compound & space group & case & experiment & functional & remark & result \\
\hline
−1% strained surface of H$_3$CO–Si–CH$_2$–Si–NH$_2$ dimers & - & - & - & VASP (PBE, initial state) & - & ΔBE(O 1s) 0.23 eV; right-atom Si 2p BE shift 0.04 eV \\
zinc sulfide & C2/m, monoclinic & - & - & DFT (r2SCAN) & - & net spin moment 0.00 μB per atom \\
Tl$_3$IBr$_2$ & P4/mmm, tetragonal & - & - & r2SCAN+rVV10 & - & formation energy from the elements -0.87 eV atom⁻¹ \\
Th-Pt compound ThPt$_5$ & P6/mmm, hexagonal & (11$\bar{2}$1) face & - & r2SCAN+rVV10 & - & surface energy 2.03 J m-2 \\
Hf-Re compound Hf$_2$Re & I4/mmm, tetragonal & - & - & DFT (PBE) & - & volume per atom 19.4 Å³ per atom \\
ZnTe with 10^19.4 nitrogen dopant atoms per cubic centimetre, synthesized at 300 °C with the anion share set to 0.31 & - & - & - & our DFT code (r2SCAN) & - & log₁₀(p/cm⁻³) 17.73; log10 of the compensating charge density in cm⁻³ 19.09; supersaturation expressed as a chemical potential difference 0.920 eV \\
SiO2: α-quartz with 1 C and 2 H added, in charge state +2, structure 6273f7 & - & - & - & our DFT code (PBEsol) & - & energy relative to the initial configuration -2.76 eV \\
actinium oxyfluoride & R$\bar{3}$m, rhombohedral & - & AcOF (Fm-3m): density = 8.28 g/cm³ (298 K) & r2SCAN+rVV10 & - & ρ$_{calc}$ 8.26 g/cm3; formation energy with respect to competing phases -55 meV per atom; crystal binding energy relative to isolated atoms 6.70 eV atom⁻¹ \\
Pa-Sc compound Pa$_3$Sc & Pm$\bar{3}$m, cubic & (111) face & - & DFT (PBE) & - & surface energy 1.43 J m-2 \\
Au on Pd(100) at +2% strain, at 330 K and 0.03 ML/s & - & - & - & PBE barriers and bonds in kinetic Monte Carlo & - & log₁₀(N$_{isl}$/cm⁻²) 12.70; uncovered seed fraction at 1 ML 2.69 % \\
CsMgH3 & R-3m & - & - & DFT (r2SCAN) & - & formation energy from the elements -0.34 eV atom⁻¹ \\
Ca-Al compound CaAl$_4$ & I4/mmm, tetragonal & - & CaAl4 (phase not stated): density = 2.33 g/cm³ (X-ray density) & DFT (PBE) & - & ρ$_{calc}$ 2.31 g/cm3; formation energy with respect to competing phases 11 meV per atom; crystal binding energy relative to isolated atoms 3.32 eV atom⁻¹; DOS at the Fermi level 0.31 per eV per atom \\
scandium monosilicide & I4$_1$/amd, tetragonal & - & - & DFT (r2SCAN) & - & surface energy for the energetically favored orientation and termination 1.22 J m-2; electron work function for the energetically most favorable surface orientation and termination 2.56 eV \\
BaNH & Cmcm & (100) surface & - & r2SCAN+rVV10 & - & surface energy 0.43 J m-2 \\
CuInSe2, doped with 10^18 cm⁻³ Zn, grown at 400 °C with anion share 1 and copper share 1 & - & - & - & HSE with 33% exact exchange & - & acceptor energy level 0.0386 eV \\
gallium-doped germanium with a dopant concentration of 10^20.47 cm⁻³, grown at 900 °C under a hydrogen partial pressure of 10^0 bar and subsequently annealed at 725 °C & - & - & - & VASP (PBEsol with hybrid band edges) & in holes, at the solubility limit & log10 doping limit (cm⁻³) 20.67 \\